DFT results

compound	space group	theory	calculated band-gap energy [eV]
Rb2OsBr5Cl	I4mm	HSE06	1.43